Calculated properties

Compound  Space group  Method  Result
Ti4ZnSi7  I-4m2  r²SCAN  mean Bader charge (Ti) 1.27 e; mean Bader charge (Zn) -0.13 e; mean Bader charge (Si) -0.70 e
CaMgZn  P21/c  r²SCAN  mean Bader charge (Ca) 1.31 e; mean Bader charge (Mg) 0.82 e; mean Bader charge (Zn) -2.14 e